First-principles data

orthorhombic Y4CuS2 (yttrium copper sulfide) (space group Cmcm, #63) by r2SCAN meta-GGA => 400–700 nm absorption cross section per volume of a sphere in water in the small-particle limit 26 μm²/μm³, 700–1350 nm absorption cross section per volume of a sphere in water in the small-particle limit 8.6 μm²/μm³
Ca2Cu3Ge (space group P63/mmc) by r2SCAN meta-GGA => 400–700 nm absorption cross section per volume of a sphere in water in the small-particle limit 19 μm²/μm³, 700–1350 nm absorption cross section per volume of a sphere in water in the small-particle limit 5.5 μm²/μm³
cubic Hf-Zr-Fe compound HfZrFe4 (space group F-43m, #216) by r2SCAN meta-GGA => 400–700 nm absorption cross section per volume of a sphere in water in the small-particle limit 13 μm²/μm³, 700–1350 nm absorption cross section per volume of a sphere in water in the small-particle limit 3.5 μm²/μm³
monoclinic Ra4AsBr4 (space group C2/m, #12) by r2SCAN+rVV10 => 400–700 nm absorption cross section per volume of a sphere in water in the small-particle limit 7.4 μm²/μm³, 700–1350 nm absorption cross section per volume of a sphere in water in the small-particle limit 10 μm²/μm³
FeZnGe (space group Pmmm) by r2SCAN meta-GGA => 400–700 nm absorption cross section per volume of a sphere in water in the small-particle limit 10 μm²/μm³, 700–1350 nm absorption cross section per volume of a sphere in water in the small-particle limit 4.0 μm²/μm³
orthorhombic Ti3InC (titanium indium carbide) (space group Cmcm, #63) by r2SCAN meta-GGA => 400–700 nm absorption cross section per volume of a sphere in water in the small-particle limit 15 μm²/μm³, 700–1350 nm absorption cross section per volume of a sphere in water in the small-particle limit 5.4 μm²/μm³
tetragonal Sb3O2S3 (space group I4/mmm, #139) by r2SCAN+rVV10 => 400–700 nm absorption cross section per volume of a sphere in water in the small-particle limit 13 μm²/μm³, 700–1350 nm absorption cross section per volume of a sphere in water in the small-particle limit 2.1 μm²/μm³
cubic Y-Mg-Pt-Cu compound YMgPtCu (space group F-43m, #216) by r2SCAN meta-GGA => 400–700 nm absorption cross section per volume of a sphere in water in the small-particle limit 35 μm²/μm³, 700–1350 nm absorption cross section per volume of a sphere in water in the small-particle limit 3.9 μm²/μm³
hexagonal Y-Ir-Pd-Al compound Y3IrPd2Al3 (space group P-62m, #189) by r2SCAN meta-GGA => 400–700 nm absorption cross section per volume of a sphere in water in the small-particle limit 21 μm²/μm³, 700–1350 nm absorption cross section per volume of a sphere in water in the small-particle limit 7.0 μm²/μm³
orthorhombic Y-Ag-Sn compound Y2Ag3Sn (space group Fmmm, #69) by r2SCAN meta-GGA => 400–700 nm absorption cross section per volume of a sphere in water in the small-particle limit 25 μm²/μm³, 700–1350 nm absorption cross section per volume of a sphere in water in the small-particle limit 6.9 μm²/μm³
rhombohedral La-Rh-Pt compound La3Rh7Pt2 (space group R-3m, #166) by r2SCAN meta-GGA => 400–700 nm absorption cross section per volume of a sphere in water in the small-particle limit 12 μm²/μm³, 700–1350 nm absorption cross section per volume of a sphere in water in the small-particle limit 3.4 μm²/μm³
orthorhombic TiV2Mo3B4 (titanium vanadium molybdenum boride) (space group Amm2, #38) by r2SCAN meta-GGA => 400–700 nm absorption cross section per volume of a sphere in water in the small-particle limit 11 μm²/μm³, 700–1350 nm absorption cross section per volume of a sphere in water in the small-particle limit 4.1 μm²/μm³
C18H8N4Se2Te2 (space group P-1) by r2SCAN+rVV10 => 400–700 nm absorption cross section per volume of a sphere in water in the small-particle limit 6.7 μm²/μm³, 700–1350 nm absorption cross section per volume of a sphere in water in the small-particle limit 4.1 μm²/μm³
tetragonal Mg-Hf-Zn compound Mg3HfZn4 (space group I4/mmm, #139) by r2SCAN meta-GGA => 400–700 nm absorption cross section per volume of a sphere in water in the small-particle limit 12 μm²/μm³, 700–1350 nm absorption cross section per volume of a sphere in water in the small-particle limit 4.0 μm²/μm³
tetragonal La-Au-Ga compound LaAuGa3 (space group I-4m2, #119) by r2SCAN meta-GGA => 400–700 nm absorption cross section per volume of a sphere in water in the small-particle limit 12 μm²/μm³, 700–1350 nm absorption cross section per volume of a sphere in water in the small-particle limit 4.6 μm²/μm³
La5Ga4Al (space group P4/mmm) by r2SCAN meta-GGA => 400–700 nm absorption cross section per volume of a sphere in water in the small-particle limit 15 μm²/μm³, 700–1350 nm absorption cross section per volume of a sphere in water in the small-particle limit 3.2 μm²/μm³
YRh6P4 (space group P-6) by r2SCAN meta-GGA => 400–700 nm absorption cross section per volume of a sphere in water in the small-particle limit 12 μm²/μm³, 700–1350 nm absorption cross section per volume of a sphere in water in the small-particle limit 4.3 μm²/μm³
NiAuSb4 (space group P21/c) by r2SCAN meta-GGA => 400–700 nm absorption cross section per volume of a sphere in water in the small-particle limit 9.2 μm²/μm³, 700–1350 nm absorption cross section per volume of a sphere in water in the small-particle limit 2.9 μm²/μm³
tetragonal Ba-Y-Ag compound BaYAg2 (space group P4/mmm, #123) by r2SCAN meta-GGA => 400–700 nm absorption cross section per volume of a sphere in water in the small-particle limit 23 μm²/μm³, 700–1350 nm absorption cross section per volume of a sphere in water in the small-particle limit 14 μm²/μm³
orthorhombic Y-Ni-Au-Ga compound Y2NiAuGa4 (space group Amm2, #38) by r2SCAN meta-GGA => 400–700 nm absorption cross section per volume of a sphere in water in the small-particle limit 13 μm²/μm³, 700–1350 nm absorption cross section per volume of a sphere in water in the small-particle limit 4.2 μm²/μm³
La4Ga2O (space group I4/mmm) by r2SCAN meta-GGA => 400–700 nm absorption cross section per volume of a sphere in water in the small-particle limit 21 μm²/μm³, 700–1350 nm absorption cross section per volume of a sphere in water in the small-particle limit 6.2 μm²/μm³
L12 ThRh3 by r2SCAN meta-GGA => 400–700 nm absorption cross section per volume of a sphere in water in the small-particle limit 19 μm²/μm³, 700–1350 nm absorption cross section per volume of a sphere in water in the small-particle limit 3.3 μm²/μm³
tetragonal La-Mg-Zn compound La3MgZn2 (space group P4/mmm, #123) by r2SCAN meta-GGA => 400–700 nm absorption cross section per volume of a sphere in water in the small-particle limit 19 μm²/μm³, 700–1350 nm absorption cross section per volume of a sphere in water in the small-particle limit 4.6 μm²/μm³
trigonal Ca-Mg-In compound Ca6Mg2In (space group P-3m1, #164) by r2SCAN meta-GGA => 400–700 nm absorption cross section per volume of a sphere in water in the small-particle limit 49 μm²/μm³, 700–1350 nm absorption cross section per volume of a sphere in water in the small-particle limit 5.0 μm²/μm³